DFT results

Crystal  System  Theory  Remark  Result
amorphous In-Ga-Zn oxide (In:Ga:Zn = 1:4:1)  O atom (bonded to 1 In and 2 Ga at 1.85 to 2.22 Å), defect-free, quenched sample 1  r²SCAN  such values missed their lab check; a learned potential made the glass  electric quadrupole coupling constant C_Q of the O-17 nucleus 4.80 MHz; η (EFG) 0.43
monoclinic (P21/c) Hf0.5Zr0.5O2 with Ba on 6.25% of the cation sites and compensating vacancies on 3.12% of the O sites  clamped to the polar phase's (111) plane at -2% biaxial strain, in its own lowest orientation, one quasi-random Hf15Zr15Ba2O62 cell  r²SCAN+rVV10  -  crystal density 7.912 g/cc; effective polar phonon frequency 325 cm^-1
InMe3 adsorbed on a free sheet of graphene  molecular adsorption, coverage 0.77 nm⁻²  rev-vdW-DF2//r²SCAN+rVV10  not checked against measurements  adsorption energy (negative if bound) -0.52 eV
polar o-ZrO$_{2}$ with 6.25% of the cations replaced by In and 1.56% of the O sites left vacant as compensation  (111) thin film under +2% biaxial strain, one quasirandom Zr$_{30}$In$_{2}$O$_{63}$ supercell  r²SCAN+rVV10  not checked against measurements  direction-averaged clamped-strain static permittivity 28.0; static dielectric constant perpendicular to the film plane at constant strain 26.7; mean optical dielectric constant 4.99; static relative permittivity ε$_{r}$ along the long axis a at constant strain 21.9; ε$_{b}$ at fixed strain (static) 29.1; ε$_{33}$^S (static, polar axis c) 32.9
tetragonal (P42/nmc) ZrO2 with Gd on 6.25% of the cation sites and compensating vacancies on 1.56% of the O sites  clamped to the polar phase's (001) plane at -2% biaxial strain, in its own lowest orientation, one quasi-random Zr30Gd2O63 cell  GGA-PBEsol  the same calculation in r2SCAN+rVV10 missed its lab check  ΔE relative to the polar Pca2_1 film -15.7 meV per formula unit
Mo(110) (clean surface)  reaction HfCl4 → HfCl3* + Cl* at a full inhibitor layer of pyridine (bound by pyridine → C5H4N* + ½ H2; 4.6 per nm²), 1.54 nm² periodic slab, gas held at 10 Pa  transition-state theory on r²SCAN+rVV10  not checked against measurements; with estimated vibrations  Arrhenius activation energy referenced to the adsorbed state at 250 °C 1.18 eV; log10 of the frequency factor for reaction of the adsorbed molecule in s⁻¹ at 250 °C 13.1; common logarithm of the forward reaction rate coefficient (per second, from the adsorbed state) at 250 °C 1.8; log10(forward TOF / s⁻¹) at 250 °C, without the back reaction -7.6
bare Al(111)  Mo atom (in Cl4Mo; bonded to 4 Cl, and to 4 Al of the surface) of the adsorbed product of the step MoCl5 → MoCl4* + Cl*, coverage 0.91 per nm²  r²SCAN on r²SCAN+rVV10 geometries  the product may have lower forms  ground-state partial charge on Mo from Bader analysis 0.10 e; final-state Bader charge of Mo, including the core-hole charge -0.07 e; on-site spin magnetic moment μ$_{s}$ of Mo (ground state, no core hole) 1.40 Bohr magnetons; m$_{spin}$ at the Mo site (core hole present) 1.31 Bohr magnetons; increase in the adsorbate's Bader electron population with the core hole (an overestimate of the charge transfer) 1.02
zincblende aluminum monophosphide  Sb atom occupying an Al lattice site, q = +2, n$_{def}$ = 1 × 10²⁰ cm⁻³, no scattering by free carriers  HSE06 (partly with r²SCAN force constants) + T-matrix and Boltzmann transport  the same calculation in r2SCAN missed its lab check on dopants that give free carriers  κ$_{L}$ (300 K, defect mass perturbation only) 46.2 W/m-K